DFT results

Crystal & Symmetry & System & Functional & Ionization potential (IP) [eV] \\
\hline
Pb5S2SeTe2 & C2/m & (010) surface, 8.7 Å film & r2SCAN & 4.8 \\